Simulation summary

When the neutral Se vacancy (V_Se) in tetragonal AgIn₃P₂Se₂ (P4̄m2) (μ_Se at the Se-rich limit) is calculated with r2SCAN+rVV10, the formation energy is 2.16 eV.
We ran r²SCAN on the neutral Ca vacancy (V_Ca) in tetragonal BCa₃N₃ (P4/mmm) (2h site at (0.5, 0.5, 0.28), Ca-rich conditions) and found that its formation energy is 3.20 eV.